KNaTa2O6 (Amm2, #38), at 2.5 GPa / optB88-vdW / calculated direct band gap: 2.337 eV
half-Heusler HfPtPb / r2SCAN / average electron effective mass: 0.73 mₑ
NaScO2 (R-3m) / PBEsol / formation energy: -2.68 eV per atom
IrCo2PtAl4 (R-3m, #166) / PBEsol / magnetization M: 0.17 Bohr magnetons per atom
ScMn2P2 (I4/mmm, #139) / PBEsol+SOC / magnetization M: 0.26 Bohr magnetons per atom
scandium sesquitelluride (Fddd, #70) / r2SCAN+rVV10 / calculated VBM–CBM gap: 0.30 eV
CaPb2Te3 (I4/mmm, #139) / optB88-vdW (remark: doubtful) / hole effective mass (harmonic mean over directions): 0.242 mₑ
In3Ga2As3Sb2 (I-4m2, #119), -0.8% uniaxial strain along [100] / HSE06 / calculated direct band gap: 0.245 eV